Computed values

1. Au2NiSc3 (space group P4/mmm): vdW-DF-cx average DOS within approximately ±0.4 eV of the Fermi level 0.804 states/eV per atom
2. GaIn5As2Sb4(100) surface (space group C2), 20.1 Å film: BEEF-vdW workfunction 4.7 eV